Simulation summary

Formula  Space group  Functional  Remark  Result  experimental value
GaGeMn4NbW  R3m, rhombohedral  r2SCAN+rVV10  -  total magnetic moment per atom 1.32 μ_B/atom  -
In2NbO3  P6/mmm, hexagonal  r2SCAN  -  V/N 21.2 A^3/atom  -
Cu2Mg3MnV4O16  C2/m  r2SCAN+U  -  B_0 117 GPa  -
Ta3Sb4  I4/mmm  r2SCAN+rVV10  -  E_form 0.01 eV per atom  -
BeMgO2  R-3m, rhombohedral  r2SCAN  -  E_form -2.62 eV per atom  -
γ-BrCu  -  r2SCAN  -  E_form -0.34 eV per atom  formation enthalpy -25 kcal/mol (298 K)
N3NbZr  R3c, rhombohedral  r2SCAN  -  B_0 216 GPa  -
(103) GaGeMn2 surface  P4/mmm, tetragonal  r2SCAN  -  electron work function 4.37 eV  -
CaPt3P2F2  P63/mmc  r2SCAN  the magnetic order is undecided  total magnetic moment per atom 0.08 μ_B/atom  -
Ag3PtSbTe4  P63/mmc, hexagonal  r2SCAN+rVV10  -  calculated band gap E_g 0.00 eV  -
Cr3LaSn  P21/m, monoclinic  r2SCAN  -  V/N 21.1 A^3/atom  -
F4NiSnTh2  R3m, rhombohedral  HSE06  -  calculated band gap E_g 0.63 eV  -
BaO3Re  P63/mmc, hexagonal  HSE06  -  calculated direct band gap 2.49 eV; volumetric mass density 9.18 g/cm³; signed distance to the hull of all other phases (positive above) 32 meV atom⁻¹  -
Se4SnY2  R-3m, rhombohedral  r2SCAN+rVV10  -  elastic shear modulus 17 GPa; Young modulus 45 GPa  -
B2 FeTi  -  r2SCAN  -  total magnetic moment per atom 0.00 μ_B/atom  -
(110) As8CdGa6Ge surface  F-43m, cubic  r2SCAN  -  E_surf 0.61 J m⁻²  -
Ag2O2Sr  I41/amd, tetragonal  r2SCANh  -  E_form -1.27 eV per atom  -
ThTe2  Pnma  r2SCAN+rVV10  -  V/N 31.6 A^3/atom  -
IrO6Sn2  Pmn21, orthorhombic  r2SCAN+rVV10  -  E_form -1.62 eV per atom  -
CdZn2TeSe2  Cc  HSE06, with r2SCAN's spin-orbit correction  -  calculated absorber band gap in the cell 1.78 eV  -
Cr4N5Zn  I4/m, tetragonal  r2SCAN  -  B_0 257 GPa  -
GeY4  P21/c, monoclinic  r2SCAN  -  E_form -0.45 eV per atom  -
CoCuMgNiSe4  P-6m2, hexagonal  r2SCAN+rVV10  -  volumetric mass density 6.07 g/cm³; signed distance to the hull of all other phases (positive above) 111 meV atom⁻¹; cohesive energy 3.84 eV per atom; Fermi-level density of states 0.37 per eV per atom  -
B2Li2NiRh5  P4/mbm, tetragonal  r2SCAN  -  V/N 12.0 A^3/atom  -
Bi2GaSnTe6  C2/m, monoclinic  r2SCAN+rVV10  -  V/N 33.5 A^3/atom  -
MoO7Si2  P21, monoclinic  r2SCAN+rVV10  -  volumetric mass density 3.47 g/cm³; signed distance to the hull of all other phases (positive above) 31 meV atom⁻¹; cohesive energy 6.20 eV per atom  -
Ga2B  P-3m1  r2SCAN  -  V/N 13.9 A^3/atom  -
Zn3Sb2P4  Pna21  r2SCAN+rVV10  -  V/N 23.1 A^3/atom  -
(411) Ca5PtSi2 surface  I4/mcm, tetragonal  PBEsol  -  electron work function 2.84 eV  -
BiO5Y2  P-1, triclinic  r2SCAN+rVV10  -  E_form -2.91 eV per atom  -
BaGe6Ir6KNaSr  Pmm2, orthorhombic  r2SCAN  -  B_0 55 GPa  -
CoFeSiTi2  R3m, rhombohedral  r2SCAN  -  total magnetic moment per atom 0.00 μ_B/atom  -